DFT results

Calculations on an Ag interstitial in rhombohedral yttrium oxyfluoride with r2SCAN with HSE06 band edges (remark: a lower state may be missing; a further charge may be stable) yield a lowest stable charge state q of -1 e.
With r2SCAN+rVV10 with HSE06 band edges, we obtain for a Rh-for-Mo substitution in rhombohedral molybdenum disulfide (remark: a charge may not be stable) a lowest stable charge state q of -2 e.
With DD-RSH-CAM, we obtain for Sb on Ga's site in luzonite Ga3AlAs4 (P-43m) (an ordered alloy) (remark: a charge may not be stable) a lowest stable charge state q of -1 e.
With r2SCAN with HSE06 band edges, we obtain for a Pt interstitial in orthorhombic strontium bismuth tantalate (Cmc2₁) (remark: a lower state may be missing; a further charge may be stable) a lowest stable charge state q of 2 e.
Calculations on a Cu-for-Nb substitution in B-niobium pentoxide (C2/c) with hybrid DFT (HSE06) (remark: a charge may not be stable; a further charge may be stable; this method missed its lab check) yield a lowest stable charge state q of -4 e.
With hybrid DFT (HSE06), we obtain for a Li-for-Ga substitution in cubic Ga₃AlP₄ (P4̄3m) (alloy with ordered site occupancies) (remark: a further charge may be stable) a lowest stable charge state q of -2 e.
With hybrid DFT (HSE06), we obtain for a Gd-for-Mo substitution in 2H-molybdenum diselenide (remark: a charge may not be stable; not checked against measurements) a lowest stable charge state q of -3 e.
With DD-RSH-CAM, we obtain for a Sn-for-Al substitution in tetragonal InAlP₂ (P4̄m2) (remark: a lower state may be missing; a charge may not be stable; a further charge may be stable; this method missed its lab check) a lowest stable charge state q of -1 e.